Calculated properties

Compound; Space group; System; Theory; Result
Au; Fm-3m; (110) surface, 13.0 Å film; PBEsol; "⟨dNN⟩ 2.840 angstrom; film thickness (nucleus to nucleus) 11.39 angstrom; shortest nearest-neighbor distance 2.819 angstrom"
orthorhombic MoSeTe; Pnma; 2D sheet, 3 layers; PBE+D3(BJ); "⟨dNN⟩ 2.626 angstrom; thickness between the outermost atoms 17.19 angstrom; average interlayer spacing 6.517 angstrom"
orthorhombic HfIrSi2; Pmn21; (0 1 0) face, 11.5 Å film; PBE; "⟨dNN⟩ 2.514 angstrom; film thickness (nucleus to nucleus) 10.02 angstrom; shortest nearest-neighbor distance 2.363 angstrom"
tetragonal CsRb; P4/mmm; (1 0 0) face, 7.0 Å film; PBE; "⟨dNN⟩ 5.112 angstrom; film thickness (nucleus to nucleus) 4.093 angstrom; shortest nearest-neighbor distance 5.004 angstrom"
NiAs-type SnCu; P63/mmc; (11-20) surface, 6.2 Å film; PBEsol; "⟨dNN⟩ 2.572 angstrom; film thickness (nucleus to nucleus) 4.097 angstrom; shortest nearest-neighbor distance 2.494 angstrom"
orthorhombic disilicon dinitride oxide; Cmc21; (1 1 0) face, 9.4 Å film; PBEsol; "⟨dNN⟩ 1.654 angstrom; film thickness (nucleus to nucleus) 7.815 angstrom; shortest nearest-neighbor distance 1.606 angstrom"
rhombohedral In3Al2NAs4; R3m; (0 1 0) face, 8.1 Å film; PBEsol; "⟨dNN⟩ 2.381 angstrom; film thickness (nucleus to nucleus) 7.208 angstrom; shortest nearest-neighbor distance 2.088 angstrom"
CdGeN2; P3m1; (11-20) surface, 8.2 Å film; PBEsol; "⟨dNN⟩ 1.912 angstrom; film thickness (nucleus to nucleus) 7.280 angstrom; shortest nearest-neighbor distance 1.743 angstrom"
orthorhombic NaCoF4; Cmmm; (0 1 0) face, 7.1 Å film; PBEsol; "⟨dNN⟩ 1.962 angstrom; film thickness (nucleus to nucleus) 6.344 angstrom; shortest nearest-neighbor distance 1.840 angstrom"
tetragonal Sr2HfRuO6; I4/m; (1 0 0) face, 5.7 Å film; PBE; "⟨dNN⟩ 2.042 angstrom; film thickness (nucleus to nucleus) 5.164 angstrom; shortest nearest-neighbor distance 1.816 angstrom"
orthorhombic nickel monogermanide; -; (0 1 0) face, 5.1 Å film; PBEsol; "⟨dNN⟩ 2.304 angstrom; film thickness (nucleus to nucleus) 3.317 angstrom; shortest nearest-neighbor distance 2.300 angstrom"
tetragonal Sc4InN5; I4/m; (0 0 1) face, 6.8 Å film; PBE; "⟨dNN⟩ 2.209 angstrom; film thickness (nucleus to nucleus) 4.590 angstrom; shortest nearest-neighbor distance 2.189 angstrom"
orthorhombic B3N2As; Imm2; (1 0 0) face, 8.6 Å film; PBE; "⟨dNN⟩ 1.630 angstrom; film thickness (nucleus to nucleus) 8.109 angstrom; shortest nearest-neighbor distance 1.468 angstrom"
hexagonal Ta2WN3; P-62m; (10-10) face, 8.9 Å film; PBEsol; "⟨dNN⟩ 2.013 angstrom; film thickness (nucleus to nucleus) 7.914 angstrom; shortest nearest-neighbor distance 1.944 angstrom"
tetragonal ZrTi2N3; I4/mmm; (1 1 0) face, 4.4 Å film; PBEsol; "⟨dNN⟩ 2.089 angstrom; film thickness (nucleus to nucleus) 2.217 angstrom; shortest nearest-neighbor distance 2.052 angstrom"
trigonal Ga3AsSb2; P3m1; (11-20) face, 8.5 Å film; PBEsol; "⟨dNN⟩ 2.546 angstrom; film thickness (nucleus to nucleus) 7.151 angstrom; shortest nearest-neighbor distance 2.440 angstrom"
diindium trioxide; -; slab cut parallel to the (0001) plane, about 10 Å thick, with Ga for the outermost In; PBEsol; "⟨dNN⟩ 2.012 angstrom; thickness between the outermost atoms 7.171 angstrom; nearest-neighbour distance from a substitution site to the rest of the slab 1.798 angstrom"
C49 hafnium digermanide; -; (0 0 1) face, 3.8 Å film; PBEsol; "⟨dNN⟩ 2.621 angstrom; film thickness (nucleus to nucleus) 2.320 angstrom; shortest nearest-neighbor distance 2.535 angstrom"
orthorhombic TiPtGe2; Pmc21; (0 1 0) face, 6.5 Å film; PBE; "⟨dNN⟩ 2.528 angstrom; film thickness (nucleus to nucleus) 4.785 angstrom; shortest nearest-neighbor distance 2.459 angstrom"
tetragonal Zr2N; P42/mnm; (0 0 1) face, 8.2 Å film; PBEsol; "⟨dNN⟩ 2.160 angstrom; film thickness (nucleus to nucleus) 6.336 angstrom; shortest nearest-neighbor distance 2.072 angstrom"
monoclinic ZrTiSiGe; P21/m; (0 0 1) face, 13.6 Å film; PBEsol; "⟨dNN⟩ 2.550 angstrom; film thickness (nucleus to nucleus) 12.18 angstrom; shortest nearest-neighbor distance 2.475 angstrom"
tetragonal LaRh2B2C; I4/mmm; (1 0 0) face, 7.7 Å film; PBEsol; "⟨dNN⟩ 1.899 angstrom; film thickness (nucleus to nucleus) 5.864 angstrom; shortest nearest-neighbor distance 1.463 angstrom"
rhombohedral InAl4P3As2; R3m; (11-20) face, 8.0 Å film; PBE; "⟨dNN⟩ 2.393 angstrom; film thickness (nucleus to nucleus) 6.849 angstrom; shortest nearest-neighbor distance 2.331 angstrom"
alpha-quartz germanium(IV) oxide; -; (0001) face, 9.5 Å film; r²SCAN; "⟨dNN⟩ 1.737 angstrom; film thickness (nucleus to nucleus) 7.081 angstrom; shortest nearest-neighbor distance 1.729 angstrom"